First-principles data

r²SCAN gives HfRbCsCl6 (space group P3m1, no. 156) a cell volume per atom of 30 Å³/atom.
r2SCAN+rVV10 gives NbOClF (space group C2, no. 5) a cell volume per atom of 17 Å³/atom.
r²SCAN gives BeMgSe2 (space group I-42d, no. 122) a cell volume per atom of 21 Å³/atom.
r2SCAN+rVV10 predicts that Ca2TiS4 (space group Pnma) has a cell volume per atom of 25 Å³/atom.
r²SCAN predicts that CaNbO4H (space group Pca21, no. 29) has a cell volume per atom of 11 Å³/atom.
r2SCAN+rVV10 gives CaNi2P2 (space group I4/mmm) a cell volume per atom of 14 Å³/atom.
r2SCAN+rVV10 predicts that La3Ca2Ge3 (space group P63/mcm, no. 193) has a cell volume per atom of 29 Å³/atom.
r2SCAN+rVV10 gives TcAcN3 (space group Pm-3m, no. 221) a cell volume per atom of 13 Å³/atom.